First-principles data

* 5-atom Sn nanocluster on a single-layer 1T-HfS2 nanosheet, energetically best mounded or standing shape: r2SCAN+rVV10 shortest Sn-Sn distance within the cluster 2.82 Å, shortest distance to a surface S atom 2.90 Å, net Bader charge on the cluster 0.35 e, net Hirshfeld spin moment on the cluster 0.0 μB, adhesion energy against the free cluster frozen in this shape (positive if bound) 0.78 eV
* a 6-atom Sn cluster on bare GaAs(110), lowest flat-lying form: r2SCAN+rVV10 (remark: the flat form isn't level) shortest Sn-Sn distance within the cluster 2.78 Å, shortest distance to a surface As atom 2.69 Å, net Bader charge on the cluster 1.04 e, net Hirshfeld spin moment on the cluster 0.0 μB, adhesion energy against the free cluster frozen in this shape (positive if bound) 7.72 eV
* 5-atom Sn cluster on Ru(0001) covered by a full monolayer of H in fcc hollow sites, energetically best mounded or standing shape: r2SCAN+rVV10 shortest Sn-Sn distance within the cluster 2.91 Å, shortest distance to a surface H atom 2.18 Å, net Bader charge on the cluster 1.58 e, net Hirshfeld spin moment on the cluster 0.0 μB, adhesion energy against the free cluster frozen in this shape (positive if bound) 5.96 eV
* Sn_3 cluster on the clean ZrN(100) surface, energetically best mounded or standing shape: r2SCAN+rVV10 shortest Sn-Sn distance within the cluster 2.79 Å, shortest distance to a surface N atom 2.31 Å, net Bader charge on the cluster -0.84 e, net Hirshfeld spin moment on the cluster 0.0 μB, adhesion energy against the free cluster frozen in this shape (positive if bound) 5.64 eV